CrGaF6 (P-3); DFT (PBEsol); formation energy per atom -2.60 eV per atom